Calculated properties

Crystal; Symmetry; Functional; Result
CaCoB; P4/nmm; r2SCAN+rVV10; "absolute value of eQV_zz/h at the cobalt nucleus 29.7 MHz; maximum cobalt nuclear quadrupole resonance (NQR) frequency 6.37 MHz; principal component of the electric field gradient at the boron site 0.91 ×10²¹ V/m²; quadrupole asymmetry parameter for boron 0.00; absolute value of eQV_zz/h at the boron nucleus 0.894 MHz; maximum boron nuclear quadrupole resonance (NQR) frequency 0.447 MHz"
Ba4Cu3SnO9; Pm-3n, no. 223; r2SCAN+U; "absolute value of eQV_zz/h at the copper nucleus 19.5 MHz; maximum copper nuclear quadrupole resonance (NQR) frequency 9.80 MHz; principal component of the electric field gradient at the tin site 0.091 ×10²¹ V/m²; quadrupole asymmetry parameter for tin 0.02"
CeAgVO5; C2/c, no. 15; DFT (r2SCAN); "absolute value of eQV_zz/h at the vanadium nucleus 1.17 MHz; maximum vanadium nuclear quadrupole resonance (NQR) frequency 0.243 MHz"
CaTaVIr2; I-4m2; DFT (r2SCAN); "absolute value of eQV_zz/h at the tantalum nucleus 1937 MHz; maximum tantalum nuclear quadrupole resonance (NQR) frequency 415 MHz; principal component of the electric field gradient at the vanadium site 2.90 ×10²¹ V/m²; quadrupole asymmetry parameter for vanadium 0.00; absolute value of eQV_zz/h at the vanadium nucleus 3.65 MHz; maximum vanadium nuclear quadrupole resonance (NQR) frequency 0.782 MHz"